## Ga₂InAsSb₂ (Cm, #8)
DFT-r2SCAN results
volume: 28.6 Å³/atom